tetragonal VY2PO8 (I-4m2) was studied in SevenNet-l3i5 (machine-learned potential), where its volume equals 13.1 Å³/atom. monoclinic aluminum indium gallium arsenide AlInGa4As6 (Cm) was studied in DFT (PBEsol), where its volume equals 23.5 Å³/atom. trigonal CSi3 (P3) was studied in DFT (PBE), where its volume equals 14.9 Å³/atom. Within DFT (r2SCAN), cubic potassium tungsten oxide KWO3 (Pm-3m) is found to have a volume of 12.1 Å³/atom.